Calculated properties

According to HSE06 on r2SCAN geometries, an H atom (neighbours Ga at 1.70 Å (which has 2 O), In at 2.14 Å (5 O); nearest O at 2.39 and 2.70 Å) at an O vacancy holding one H (charge -1; as H on metal; the missing O was bonded to 3 In and 1 Ga; nearest metals Ga at 1.5 Å, In at 2.4 Å, In at 2.4 Å, In at 2.5 Å and Ga at 3.6 Å) in amorphous In-Ga mixed oxide with a molar In-to-Ga ratio of 1:1 (remark: such values missed their lab check, which had only other elements; a learned potential made the glass; it may ionize in a larger cell; metals trap two of the electrons, and in HSE06 such forms are almost never as stable as charge +1) has a ²H quadrupole coupling constant C_Q of 0.057 MHz and a quadrupole asymmetry parameter η of 0.10. According to LAK on r2SCAN geometries, an H atom (neighbours In at 1.81 Å (which has 5 O), In at 2.13 Å (5 O); nearest O at 2.38 and 2.55 Å) at interstitial H (charge -1; as H on metal; nearest metals In at 1.8 Å, In at 2.1 Å, In at 2.8 Å, In at 3.1 Å and In at 3.2 Å) in amorphous In-Zn mixed oxide with a molar In-to-Zn ratio of 5:1 (remark: such values missed their lab check, which had only other elements; a learned potential made the glass; usually not the lowest form at this charge) has a ²H quadrupole coupling constant C_Q of 0.059 MHz and a quadrupole asymmetry parameter η of 0.13. According to LAK on r2SCAN geometries, an H atom (neighbours Ga at 1.55 Å (which has 3 O), Zn at 1.89 Å (4 O); nearest O at 2.47 and 2.64 Å) at interstitial H (charge -1; as H on metal; nearest metals Ga at 1.6 Å, Zn at 1.9 Å, Zn at 3.1 Å, In at 3.2 Å and In at 3.3 Å) in amorphous multicomponent oxide with In, Ga and Zn cations in a mole ratio of 2:1:3 (remark: such values missed their lab check, which had only other elements; a learned potential made the glass; usually not the lowest form at this charge; includes a lasting rearrangement of the glass) has a ²H quadrupole coupling constant C_Q of 0.097 MHz and a quadrupole asymmetry parameter η of 0.07. According to LAK on r2SCAN geometries, an H atom (neighbours Zn at 1.62 Å (which has 3 O), In at 2.04 Å (4 O); nearest O at 2.53 and 2.62 Å) at an O vacancy holding two H (charge 0; as two H on metals; the missing O was bonded to 1 In and 3 Zn; nearest metals Zn at 1.8 Å, In at 1.8 Å, Zn at 2.2 Å, Zn at 2.7 Å and In at 3.2 Å) in amorphous In-Zn mixed oxide with a molar In-to-Zn ratio of 1:2 (remark: such values missed their lab check, which had only other elements; a learned potential made the glass) has a ²H quadrupole coupling constant C_Q of 0.050 MHz and a quadrupole asymmetry parameter η of 0.65.